DFT results

We ran r2SCAN on TiZrCN (R3m) and found that its density of electronic states g(E) within roughly 0.2 eV on either side of the Fermi level is 0.296 states/eV per atom, its average Fermi velocity is 6.766 10⁵ m/s, its intraband plasma frequency ω_p (isotropic average) is 6.097 eV, its Drude plasma frequency for light polarized in the basal plane is 6.051 eV, its unscreened plasma frequency along c is 6.190 eV and its ⟨ρλ⟩ (orientational average) is 9.868 10⁻¹⁶ Ω m².
We ran PET-OMat-S (machine-learned potential) on CNV2 (P3m1) (using the Ta2CN cell parameters) (remark: without LO-TO splitting) and found that its maximum zone-center phonon frequency (no LO-TO splitting) is 425 cm⁻¹.
When Cu2NiO4Si (P2/m) (ε_[001] = +1.6%, uniaxial) is calculated with HSE06, the V/N is 10.1 Å^3/atom.
When SrCa5P3At3 (Cm) is calculated with r2SCAN, the V/N is 31.8 Å^3/atom.
We ran PBEsol on Br3CsK2 (P-3m1) (remark: without LO-TO splitting) and found that its maximum zone-center phonon frequency (no LO-TO splitting) is 141 cm⁻¹.
When GaYZn (P63mc) (external pressure of 12 GPa) is calculated with PBEsol (remark: without LO-TO splitting), the maximum zone-center phonon frequency (no LO-TO splitting) is 259 cm⁻¹.
We ran r2SCAN+SOC on TaRh2 (Cmmm) (+1.6% biaxial strain in the (001) plane) and found that its V/N is 15.1 Å^3/atom.
We ran r2SCAN on AsRhSe (P213) and found that its calculated minimum vertical band gap is 1.543 eV.
We ran GW (G0W0@r2SCAN) on Cd3S4Zn (I-42m) and found that its calculated minimum vertical band gap is 2.470 eV.
We ran LDA on Si5Sn (P3m1) and found that its lowest zone-center optical phonon frequency (negative if imaginary) is 69.72 cm⁻¹.
We ran PBEsol on MgAgAs-type GePtTi (uniaxial strain ∥ [110]: +1.5%, transverse dimensions constant) (remark: without LO-TO splitting) and found that its maximum zone-center phonon frequency (no LO-TO splitting) is 242 cm⁻¹.
We ran HISS on RuTa3 (Pm-3n) and found that its density of electronic states g(E) within roughly 0.2 eV on either side of the Fermi level is 0.537 states/eV per atom.
When CoNiRh2 (C2/m) is calculated with r2SCAN, the lowest zone-center optical phonon frequency (negative if imaginary) is 115.1 cm⁻¹.
We ran HSE06 on TiRhCu2 (P4/nmm) and found that its V/N is 13.5 Å^3/atom.
When HfSSe5Zr2 (Cm) is calculated with r2SCAN+D3(BJ) (remark: doubtful), the m_e* is 0.54 mₑ.
When CNNbZr (R3m) (using the VZrCN cell parameters) is calculated with PBEsol, the lowest zone-center optical phonon frequency (negative if imaginary) is 202.4 cm⁻¹.